Computed values

surface reaction NiCl₂(ads) + SiI₃(ads) → NiCl(ads) + SiClI₃(ads) on Ni/Si-terminated NiSi(111) by rev-vdW-DF2 (remark: further bonds break past the saddle) -> length of the breaking Ni-Cl bond in the transition state 2.43 Å, forming Cl-Si bond distance at the TS 2.40 Å, transition-state imaginary-mode wavenumber with immobile slab atoms, sign dropped 70 1/cm, total net Bader charge of the adsorbed species in the TS geometry -1.31 e, change in forward activation energy on including zero-point energy -0.01 eV